DFT results

Q: What does r2SCAN shifted to the HSE06 gap give for monoclinic Cs<sub>3</sub>Sr<sub>2</sub>NpO<sub>6</sub> (C2/m)?
A: The direct absorption edge (α = 1 μm⁻¹) is 3.30 eV, the calculated absorption onset energy minus bandgap is 0.32 eV, the direct absorption edge (α = 10 μm⁻¹) is 5.44 eV, the 589 nm absorption coefficient due to k-conserving transitions is 0.00 per μm and the ideal solar cell efficiency for a 0.5 μm thick absorber with direct absorption only is 1.6 %.

Task: estimate the r²SCAN result for orthorhombic ScRh<sub>2</sub>Si (Cmcm).
Answer: density of states at the Fermi level 0.43 per eV per atom